DFT results

When the W interstitial in cubic gallium(III) arsenide (charge 0, atom: As with 4 Ga at 2.44 to 2.50 Å and 1 W at 2.85 Å, 2.9 Å from the defect) is calculated with HSE06 ΔSCF on r²SCAN geometries (remark: such values missed their lab check; one k-point can split like atoms by about 0.3 eV), the change in arsenic 3d binding energy from its perfect-crystal value is -0.08 eV.